First-principles data

Crystal & Case & Method & Result \\
\hline
wurtzite AlN co-doped with Mg (8.33% of cation sites) and Si (8.33% of cation sites) & (0001) layer biaxially strained by -1%, one Al40Mg4Si4N48 quasirandom cell, no configurational averaging & r²SCAN+rVV10 & mean Born effective charge of N (perpendicular to c) -2.52 e; mean Born effective charge of N (along c) -2.66 e \\
wurtzite AlN co-doped with Zn (12.5% of cation sites) and Ge (12.5% of cation sites) & unstressed, disorder represented by a single Al36Zn6Ge6N48 quasirandom cell & r²SCAN+rVV10 & mean Born effective charge of N (perpendicular to c) -2.54 e; mean Born effective charge of N (along c) -2.68 e \\
wurtzite Al0.67Sc0.33N alloyed with La at 8.33% of the cation sites & (0001) layer biaxially strained by +2%, one Al28Sc16La4N48 quasirandom cell, no configurational averaging & r²SCAN+rVV10 & mean Born effective charge of N (perpendicular to c) -2.89 e; mean Born effective charge of N (along c) -3.06 e \\
wurtzite AlN co-doped with Mg (8.33% of cation sites) and Ti (8.33% of cation sites) & (0001) layer biaxially strained by 0%, one Al40Mg4Ti4N48 quasirandom cell, no configurational averaging & r²SCAN+rVV10 & mean Born effective charge of N (perpendicular to c) -2.58 e; mean Born effective charge of N (along c) -2.78 e \\
wurtzite AlN co-doped with Mg (12.5% of cation sites) and Sn (12.5% of cation sites) & unstressed, disorder represented by a single Al36Mg6Sn6N48 quasirandom cell & r²SCAN+rVV10 & mean Born effective charge of N (perpendicular to c) -2.54 e; mean Born effective charge of N (along c) -2.70 e \\
wurtzite AlN with Mg on 25% of the cation sites and Sn on 25% of the cation sites & stress-free, one quasi-random Al24Mg12Sn12N48 cell & r²SCAN+rVV10 & mean Born effective charge of N (perpendicular to c) -2.54 e; mean Born effective charge of N (along c) -2.70 e \\
wurtzite GaN co-doped with Ca (8.33% of cation sites) and Sn (8.33% of cation sites) & unstressed, disorder represented by a single Ga40Ca4Sn4N48 quasirandom cell & r²SCAN+rVV10 & mean Born effective charge of N (perpendicular to c) -2.67 e; mean Born effective charge of N (along c) -2.80 e \\
wurtzite Al0.67Sc0.33N alloyed with La at 16.7% of the cation sites & (0001) layer biaxially strained by -1%, one Al24Sc16La8N48 quasirandom cell, no configurational averaging & r²SCAN+rVV10 & mean Born effective charge of N (perpendicular to c) -3.02 e; mean Born effective charge of N (along c) -3.13 e \\
wurtzite Al0.67Sc0.33N alloyed with B at 16.7% of the cation sites & (0001) layer biaxially strained by +3%, one Al24Sc16B8N48 quasirandom cell, no configurational averaging & r²SCAN+rVV10 & mean Born effective charge of N (perpendicular to c) -2.78 e; mean Born effective charge of N (along c) -2.99 e \\
wurtzite AlN with Ga on 4.17% of the cation sites and Lu on 4.17% of the cation sites & stress-free, one quasi-random Al44Ga2Lu2N48 cell & r²SCAN+rVV10 & mean Born effective charge of N (perpendicular to c) -2.56 e; mean Born effective charge of N (along c) -2.71 e \\
wurtzite AlN co-doped with B (16.7% of cation sites) and Gd (16.7% of cation sites) & unstressed, disorder represented by a single Al32B8Gd8N48 quasirandom cell & r²SCAN+rVV10 & mean Born effective charge of N (perpendicular to c) -2.68 e; mean Born effective charge of N (along c) -2.87 e \\
wurtzite GaN with Zn on 8.33% of the cation sites and Sn on 8.33% of the cation sites & stress-free, one quasi-random Ga40Zn4Sn4N48 cell & r²SCAN+rVV10 & mean Born effective charge of N (perpendicular to c) -2.65 e; mean Born effective charge of N (along c) -2.79 e \\
wurtzite Al0.83Sc0.17N alloyed with In at 8.33% of the cation sites & unstressed, disorder represented by a single Al36Sc8In4N48 quasirandom cell & r²SCAN+rVV10 & mean Born effective charge of N (perpendicular to c) -2.66 e; mean Born effective charge of N (along c) -2.82 e \\
wurtzite Al0.75Sc0.25N alloyed with Lu at 2.08% of the cation sites & unstressed, disorder represented by a single Al35Sc12LuN48 quasirandom cell & r²SCAN+rVV10 & mean Born effective charge of N (perpendicular to c) -2.71 e; mean Born effective charge of N (along c) -2.87 e \\
wurtzite Al0.67Sc0.33N with Zn on 8.33% of the cation sites and O on 8.33% of the anion sites & unstressed, disorder represented by a single Al28Sc16Zn4N44O4 quasirandom cell & r²SCAN+rVV10 & mean Born effective charge of N (perpendicular to c) -2.73 e; mean Born effective charge of N (along c) -2.94 e; mean Born effective charge of O (perpendicular to c) -2.47 e; mean Born effective charge of O (along c) -2.47 e \\
wurtzite AlN co-doped with In (16.7% of cation sites) and Gd (16.7% of cation sites) & unstressed, disorder represented by a single Al32In8Gd8N48 quasirandom cell & r²SCAN+rVV10 & mean Born effective charge of N (perpendicular to c) -2.72 e; mean Born effective charge of N (along c) -2.86 e \\